Task: estimate the PBE+D3(BJ) result for Sc2PCl2Br (P2/m).
Answer: computed minimum direct band gap 1.464 eV

Q: What does r2SCANh give for In4AsN3 (P-43m) (+0.75% uniaxial strain along [111]) (remark: doubtful: the k-mesh, or the interpolation on it, may be too coarse)?
A: The computed minimum direct band gap is 0.244 eV.